| Crystal | Symmetry | Functional | Theoretical density [g/cm³] | avg. NN distance rNN [angstrom] | Cell length a [angstrom] | c lattice constant [angstrom] | ⟨d⟩ from the Rh site to its 8 NNs [angstrom] |
|---|---|---|---|---|---|---|---|
| ScRhIn5 | P4/mmm | r2SCAN meta-GGA | 7.866 | 2.847 | 4.570 | 7.297 | 2.730 |